With PBE, we obtain for HfZrC2 in R-3m, no. 166 ((0001) plane strained biaxially by -1.5%) a density of states within about 0.2 eV of the Fermi level of 0.144 states/eV per atom. With LDA, we obtain for Mg2Cd in Cmcm (+2.4% uniaxial strain along [010]) a density of states within about 0.2 eV of the Fermi level of 0.305 states/eV per atom, an energy relative to the unstrained cell of 3.451 meV/atom and a uniaxial stress, positive in tension of 2.104 GPa. Calculations on Re6IrPd in P-6m2, no. 187 (with the lattice vectors of Mn6IrPd) with r²SCAN yield a density of states within about 0.2 eV of the Fermi level of 0.403 states/eV per atom. Calculations on eta-AuSn4 in Ccce, no. 68 ((001) plane strained biaxially by +0.5%) with revTPSS yield a density of states within about 0.2 eV of the Fermi level of 0.449 states/eV per atom, an energy relative to the unstrained cell of 0.406 meV/atom and a mean in-plane stress, positive in tension of 0.529 GPa.